{"compound": "NiAs-type platinum monobismuthide", "method": "r2SCAN", "remark": "doubtful", "mean density of states in a window of roughly ±0.2 eV centred on E_F [states/eV per atom]": 0.449}
{"compound": "Li2GaPTe", "system": "(110) slab, roughly 10 angstroms thick, using the ordered phase's crystallographic axes, outermost lithium atoms replaced by copper", "method": "revPBE", "mean density of states in a window of roughly ±0.2 eV centred on E_F [states/eV per atom]": 0.279}